DFT results

DFT (r2SCAN) run on Ba(ClO4)2·3H2O (space group P63/m), (10-12) surface, ending in O (out of OH2) over OH (out of ClO3H), ClO2 (out of ClO3H), O, 2 O, 2 H (out of OH2) and Cl finished: filled surface-state position with respect to the VB maximum = 0.62 eV, azimuthally averaged tensile surface stress = 0.3 N/m
r2SCAN with HSE06 band edges run on ordered Mg0.5Hg0.5O (space group R-3m, No. 166), O interstitial finished: number of unpaired electrons in the +1 charge state = 1, number of unpaired electrons in the 0 charge state = 0.00, number of unpaired electrons in the -2 charge state = 0.00
hybrid DFT (HSE06) run on SrCaMgSbP (space group Cmc21, No. 36), (010) surface plane, Sr-terminated, with P beneath, from the bulk band edges finished: IP = 2.66 eV
r2SCAN+rVV10 run on orthorhombic CsPbBr3, (001) surface plane, Br-terminated, with Cs beneath finished: outward relaxation of surface Br atoms relative to the slab center = -0.02 Å